4H-silicon carbide, S–vacancy defect pair (S_C–V_C), at the h site of C and the k site of C, spin moment 1 μB in charge state +3 and 0 μB in charge state +2 by DD-r2SCAN (remark: the pair isn't bound at some charges; such barriers missed their lab check, and real ones can be far lower) => Marcus capture barrier (electron capture at charge +3) 1.91 eV, classical capture barrier from the configuration-coordinate curves (hole capture at charge +2) 0.02 eV, Marcus capture barrier (hole capture at charge +2) 0.01 eV
cubic indium oxide, Re atom occupying an In lattice site (Re_In), In sublattice position coordinated by 6 O atoms, mean separation 2.19 Å, total spin magnetization 1 μB (charge state +3), 2 μB (charge state +2) by HSE06 (remark: the host also self-traps holes; such barriers missed their lab check, and real ones can be far lower) => Marcus capture barrier (hole capture at charge +2) 0.08 eV
wurtzite AlN (space group P63mc), Sb on N's site, net spin 1 μB at charge +1 and 0 μB at charge 0 by HISS (remark: the carrier changes its orbital on the way; such barriers missed their lab check, and real ones can be far lower) => Marcus capture barrier (hole capture at charge 0) 0.74 eV